Computed values

## BeCd$_{4}$Se$_{2}$Te$_{3}$ (Cm, monoclinic), ε_[001] = +2%, uniaxial
r2SCAN results
volume: 29.9 Å³ per atom

## In$_{2}$GaAl$_{2}$Sb$_{5}$ (Cm, monoclinic), (001)-plane biaxial strain: -1.5%
PBEsol results
mean electron effective mass: 0.04 electron masses

## Ca2ZrGeO6 (Amm2)
MACE-MPA-0 (machine-learned potential) results
remark: doubtful: it relaxed to a cell whose proportions differ from the given one's by over 8%; without LO-TO splitting
highest zone-center phonon frequency: 773 cm⁻¹

## Al$_{6}$N$_{5}$As (P3m1, trigonal)
PBE results
density of states within about 0.4 eV of the Fermi level: 0.097 states/eV per atom

## Zr2Co2AsSb (R3m)
PET-OMat-S (machine-learned potential) results
elastic constant C44: 85.72 GPa

## Cs$_{2}$SrPbCl$_{6}$ (P4/mmm, tetragonal)
PBE results
mean electron effective mass: 0.35 electron masses

## NaLiAs$_{2}$Se$_{4}$ (Cm, monoclinic), ε_[010] = +2%, uniaxial
PBEsol results
hole mass (harmonic mean over directions): 0.640 m_e
energy relative to the unstrained cell: 2.365 meV/atom
uniaxial stress, positive in tension: 1.736 GPa

## Ti3TlC (Pm-3m)
PBEsol results
volume: 14.9 Å³ per atom